Computed values

monoclinic HfO$_{2}$, V$_\text{O}$–In$_\text{Hf}$ complex, O site with Hf coordination number 3 and average bond distance 2.08 Å, supercell moment 1 μB for charge +2, 0 μB for charge +1; HISS (remark: such values missed their lab check); effective mode energy in charge state +2, one-dimensional +2/+1 configuration coordinate 28 meV; relaxation energy in charge state +1, from the equilibrium geometry of charge state +2 1.52 eV; Huang-Rhys parameter for charge state +1, from the relaxed geometry of charge state +2 44; effective mode energy in charge state +1, one-dimensional +2/+1 configuration coordinate 30 meV; full width at half maximum of the emission band at 0 K for electron capture at charge +2 0.58 eV